Calculated properties

In the lab, Ca5(PO4)3F (P63/m) shows a formation enthalpy of -3.3917 eV/atom (fluorapatite, 298 K). According to r2SCAN, hexagonal calcium fluoride phosphate (Ca5(PO4)3F) (P63/m, hexagonal) has a formation energy of -3.26 eV/atom.